Computed values

tungsten(IV) sulfide, free-standing 2D crystal, two monolayers stacked with a 180° twist, sulfur above sulfur / PBE+D3(BJ) / ionization potential: 5.49 eV